DFT results

crystal & space group & system & method & remark & result \\
\hline
tetragonal CaIn$_2$Te$_4$ & I422, No. 97 & -4.5% (001) biaxial strain, out-of-plane dimension fixed & r2SCAN & - & directional harmonic mean hole mass ⟨1/m$_h$*⟩⁻¹ 0.425 m0; ΔE vs. the undeformed cell 29.95 meV atom⁻¹; half-trace of the in-plane stress tensor (compression negative) -3.433 GPa \\
triclinic C$_6$H$_6$In$_2$F$_2$O$_4$ & P$\bar{1}$, No. 2 & at a pressure of 1 GPa & HSE06+D3 & doubtful & directional harmonic mean hole mass ⟨1/m$_h$*⟩⁻¹ 1.426 m0 \\
CaSnCl4 & C2/m & - & rSCAN & doubtful & directional harmonic mean hole mass ⟨1/m$_h$*⟩⁻¹ 1.116 m0 \\
hexagonal K$_2$ScInO$_4$ & P$\bar{6}$m2, No. 187 & under biaxial strain of -1% in the (0001) plane & r2SCAN & - & directional harmonic mean hole mass ⟨1/m$_h$*⟩⁻¹ 1.284 m0; ΔE vs. the undeformed cell 2.653 meV atom⁻¹; half-trace of the in-plane stress tensor (compression negative) -2.753 GPa \\